Simulation summary

At the DFT-r2SCAN level, tetragonal Nb2 Pd1 [P4/nmm, no. 129] shows an electron-phonon resistivity at 300 K of 22.1 micro-ohm cm. Experimentally, Ta2C (hexagonal) has a resistivity of 80 μΩ cm. According to DFT-PBEsol, Ta2C [P-31m] has an electron-phonon resistivity at 300 K of 29.0 micro-ohm cm. According to DFT-PBEsol, orthorhombic Co1 Ta1 [Cmcm, no. 63] has an electron-phonon resistivity at 300 K of 29.5 micro-ohm cm. At the DFT-r2SCAN level, Pd5CdSe [P4/mmm] (on the lattice of Pd5InSe) shows an electron-phonon resistivity at 300 K of 27.0 micro-ohm cm. At the DFT-PBEsol level, orthorhombic Al1 La1 Zn1 [Ima2, no. 46] (remark: doubtful) shows an electron-phonon resistivity at 300 K of 59.7 micro-ohm cm. At the DFT-r2SCAN level, orthorhombic Mo1 P2 V1 [Imm2, no. 44] shows an electron-phonon resistivity at 300 K of 23.5 micro-ohm cm. According to DFT-PBEsol, trigonal C1 N1 Nb2 Ta2 [P-3m1, no. 164] has an electron-phonon resistivity at 300 K of 18.6 micro-ohm cm. According to DFT-PBEsol, orthorhombic ordered W1.5Mo0.5Co [Fmm2, no. 42] has an electron-phonon resistivity at 300 K of 62.9 micro-ohm cm. At the DFT-r2SCAN level, trigonal Mo1 P4 Ta2 W1 [P3m1, no. 156] shows an electron-phonon resistivity at 300 K of 40.7 micro-ohm cm. According to DFT-PBEsol, monoclinic C1 O3 Zr4 [P2/m, no. 10] (using the Zr4CN3 cell parameters) has an electron-phonon resistivity at 300 K of 33.5 micro-ohm cm. According to DFT-r2SCAN, monoclinic La1 N4 Sr1 [C2, no. 5] has an electron-phonon resistivity at 300 K of 22.0 micro-ohm cm. According to DFT-PBEsol, hexagonal B4 Ca1 Y1 [P6/mmm, no. 191] has an electron-phonon resistivity at 300 K of 26.5 micro-ohm cm.